wurtzite AlN with C on 2.08% of the anion sites and O on 2.08% of the anion sites, stress-free, Al48CN46O cell by DFT (PBEsol) (remark: the same calculation in r2SCAN+rVV10 missed its lab check) => thickness-mode electromechanical coupling coefficient kt² 6.2 %
lanthanum-doped wurtzite GaN (33.3% of cation sites), (0001) film, +2% epitaxial strain, one Ga32La16N48 SQS supercell by DFT (LDA) (remark: not checked against measurements; functionals disagree widely) => thickness-mode electromechanical coupling coefficient kt² 5.6 %
(Mg, Hf)-codoped w-GaN with Mg on 8.33% and Hf on 8.33% of cation sites, (0001) film, -2% epitaxial strain, one Ga40Mg4Hf4N48 SQS supercell by DFT (PBEsol) (remark: not checked against measurements) => thickness-mode electromechanical coupling coefficient kt² 2.0 %
wurtzite ZnO with Be on 8.33% of the cation sites, (0001) film at -1% biaxial strain, one quasi-random Zn44Be4O48 cell by DFT (LDA) (remark: not checked against measurements) => thickness-mode electromechanical coupling coefficient kt² 5.5 %
(Ca, Hf)-codoped w-AlN with Ca on 16.7% and Hf on 16.7% of cation sites, (0001) film, -3% epitaxial strain, one Al32Ca8Hf8N48 SQS supercell by DFT (r2SCAN) (remark: the same calculation in r2SCAN+rVV10 missed its lab check) => thickness-mode electromechanical coupling coefficient kt² 3.1 %
wurtzite GaN with Mg on 12.5% of the cation sites and Si on 12.5% of the cation sites, stress-free, one quasi-random Ga36Mg6Si6N48 cell by r2SCAN+rVV10 (remark: not checked against measurements) => thickness-mode electromechanical coupling coefficient kt² 2.2 %
lanthanum-doped wurtzite Al0.67Sc0.33N (16.7% of cation sites), (0001) film, -3% epitaxial strain, one Al24Sc16La8N48 SQS supercell by DFT (r2SCAN) (remark: the same calculation in r2SCAN+rVV10 missed its lab check) => thickness-mode electromechanical coupling coefficient kt² 9.4 %
wurtzite AlN with Sc on 50% of the cation sites, (0001) film at -3% biaxial strain, one quasi-random Al24Sc24N48 cell by r2SCAN+rVV10 (remark: this method missed its lab check) => thickness-mode electromechanical coupling coefficient kt² 20.2 %
(Mg, Ti)-codoped w-AlN with Mg on 8.33% and Ti on 8.33% of cation sites, (0001) film, -3% epitaxial strain, one Al40Mg4Ti4N48 SQS supercell by r2SCAN+rVV10 (remark: this method missed its lab check) => thickness-mode electromechanical coupling coefficient kt² 3.8 %
calcium-doped wurtzite ZnO (8.33% of cation sites), (0001) film, 0% epitaxial strain, one Zn44Ca4O48 SQS supercell by r2SCAN+rVV10 (remark: not checked against measurements) => thickness-mode electromechanical coupling coefficient kt² 12.5 %
wurtzite AlN with Mg on 8.33% of the cation sites and Si on 8.33% of the cation sites, (0001) film at +1% biaxial strain, one quasi-random Al40Mg4Si4N48 cell by DFT (r2SCAN) (remark: the same calculation in r2SCAN+rVV10 missed its lab check) => thickness-mode electromechanical coupling coefficient kt² 8.6 %
w-Zn0.67Mg0.33O with 2.08% Se on the anion sublattice, zero external stress, random alloy modelled by one Zn32Mg16O47Se SQS by DFT (PBEsol) (remark: not checked against measurements) => thickness-mode electromechanical coupling coefficient kt² 11.6 %
O-substituted wurtzite Al0.75Sc0.25N (anion-site fraction 6.25%) with compensating cation vacancies (cation-site fraction 2.08%), zero external stress, random alloy modelled by one Al35Sc12N45O3 SQS by DFT (r2SCAN) (remark: the same calculation in r2SCAN+rVV10 missed its lab check) => thickness-mode electromechanical coupling coefficient kt² 13.1 %
(Zn, Hf)-codoped w-AlN with Zn on 16.7% and Hf on 16.7% of cation sites, zero external stress, random alloy modelled by one Al32Zn8Hf8N48 SQS by r2SCAN+rVV10 (remark: this method missed its lab check) => thickness-mode electromechanical coupling coefficient kt² 12.8 %
iron-doped wurtzite GaN (8.33% of cation sites), zero external stress, random alloy modelled by one Ga44Fe4N48 SQS by hybrid DFT (HSE06) (remark: not checked against measurements) => thickness-mode electromechanical coupling coefficient kt² 1.6 %
(Ca, Hf)-codoped w-AlN with Ca on 8.33% and Hf on 8.33% of cation sites, (0001) film, +2% epitaxial strain, one Al40Ca4Hf4N48 SQS supercell by r2SCAN+rVV10 (remark: this method missed its lab check) => thickness-mode electromechanical coupling coefficient kt² 16.7 %